DFT results

Compound  Case  Theory  Remark  Quadrupole coupling C_Q of ¹⁷O [MHz]
amorphous InGaZnO$_{4}$  O atom (bonded to 1 In, 2 Ga and 1 Zn; 2.65 Å from the defect) at an O vacancy holding one H (charge +1; as H on metal; the missing O was bonded to 3 In and 1 Zn; nearest metals Zn at 1.8 Å, In at 2.2 Å, In at 2.3 Å, In at 2.5 Å and Zn at 3.0 Å)  HSE06 on r2SCAN geometries  such values missed their lab check; a learned potential made the glass  1.45